Calculated properties

At the DFT-PBEsol level, WMo<sub>2</sub>Si<sub>6</sub> (tungsten molybdenum silicide) (No. 21) shows a lowest optical phonon frequency at Γ (imaginary shown as negative) of 170.0 cm⁻¹. At the DFT-PBEsol level, ScInN<sub>2</sub> (scandium indium nitride) (No. 166) shows a lowest optical phonon frequency at Γ (imaginary shown as negative) of 133.2 cm⁻¹ and an orientationally averaged electronic relative permittivity ε<sub>r</sub>,∞ of 9.093. According to PET-OMat-S (machine-learned potential), Nb2VCN2 (I4/mmm) has a lowest optical phonon frequency at Γ (imaginary shown as negative) of 59.86 cm⁻¹. According to DFT-PBE, intermetallic TaNbRu<sub>2</sub> (No. 123) has a lowest optical phonon frequency at Γ (imaginary shown as negative) of 104.7 cm⁻¹. At the PET-OMat-S (machine-learned potential) level, HfPt<sub>2</sub>Se<sub>5</sub>Te (No. 8) (remark: doubtful: it relaxed to a cell whose proportions differ from the given one's by over 8%) shows a lowest optical phonon frequency at Γ (imaginary shown as negative) of 44.71 cm⁻¹. At the PET-MAD-S 1.6 (machine-learned potential) level, KGaF<sub>4</sub> (potassium gallium fluoride) (No. 119) shows a lowest optical phonon frequency at Γ (imaginary shown as negative) of -36.02 cm⁻¹. According to PBE+D3(BJ), Cu<sub>2</sub>WS<sub>2</sub>Se<sub>2</sub> (No. 3) has a lowest optical phonon frequency at Γ (imaginary shown as negative) of 77.00 cm⁻¹. At the SevenNet-0 (machine-learned potential) level, perovskite MgGeO3 (Pnma) shows a lowest optical phonon frequency at Γ (imaginary shown as negative) of -63.01 cm⁻¹. According to DFT-PBE, HfTa<sub>2</sub>C<sub>3</sub> (hafnium tantalum carbide) (No. 71) has a lowest optical phonon frequency at Γ (imaginary shown as negative) of 122.8 cm⁻¹. According to PET-MAD-S 1.6 (machine-learned potential), Ti3CN2 (C2/m) has a lowest optical phonon frequency at Γ (imaginary shown as negative) of 212.3 cm⁻¹. According to DFT-PBEsol, Sc<sub>4</sub>GaN<sub>5</sub> (scandium gallium nitride) (No. 12) has a lowest optical phonon frequency at Γ (imaginary shown as negative) of 116.6 cm⁻¹. According to DFT-PBE, ZrTiN<sub>2</sub>O (No. 9) has a lowest optical phonon frequency at Γ (imaginary shown as negative) of 146.8 cm⁻¹. According to PET-OMat-S (machine-learned potential), Pb<sub>3</sub>CdTe<sub>4</sub> (lead cadmium telluride) (No. 12) has a lowest optical phonon frequency at Γ (imaginary shown as negative) of 25.96 cm⁻¹. According to DFT-PBE, ZnSiN<sub>2</sub> (No. 166) has a lowest optical phonon frequency at Γ (imaginary shown as negative) of 82.81 cm⁻¹. At the MACE-MPA-0 (machine-learned potential) level, TaNbC<sub>2</sub> (tantalum niobium carbide) (No. 187) shows a lowest optical phonon frequency at Γ (imaginary shown as negative) of 150.9 cm⁻¹. At the PET-OMat-S (machine-learned potential) level, In4NP2As (R3m) shows a lowest optical phonon frequency at Γ (imaginary shown as negative) of 37.62 cm⁻¹.